Simulation summary

WC gives BaNi₂GeAs in Cm (remark: doubtful: it includes the strain energy of another functional's geometry) an E_rel (reference: C2/m ordering, 44% unlike pairs) of -3.725 meV/atom. DFT (PBE) gives TaNb₂C₃ in C2/m (C2/m-type order, 50% pairs of dissimilar atoms) (remark: doubtful: it includes the strain energy of another functional's geometry) an E_rel (reference: C2/m ordering, 44% unlike pairs) of -0.081 meV/atom. r2SCAN meta-GGA predicts that Zr3CN2 in C2/m (remark: doubtful: it includes the strain energy of another functional's geometry) has an E_rel (reference: C2/m ordering, 44% unlike pairs) of 9.264 meV/atom. DFT-LDA predicts that Sc₂InN₃ in P-3m1 has an E_rel (reference: C2/m ordering, 44% unlike pairs) of -4.940 meV/atom. r2SCAN+rVV10 gives TaW₂Mo in C2/m (C2/m-type order, 67% pairs of dissimilar atoms) (remark: doubtful: it includes the strain energy of another functional's geometry) an E_rel (reference: C2/m ordering, 44% unlike pairs) of -9.725 meV/atom. r2SCAN meta-GGA predicts that Zr₂TiN₃ in C2/m (remark: doubtful: it includes the strain energy of another functional's geometry) has an E_rel (reference: C2/m ordering, 44% unlike pairs) of -4.447 meV/atom. LDA (VWN) gives HfNb₂C₃ in C2/m (C2/m-type order, 39% pairs of dissimilar atoms) (remark: doubtful: it includes the strain energy of another functional's geometry) an E_rel (reference: C2/m ordering, 44% unlike pairs) of 5.225 meV/atom.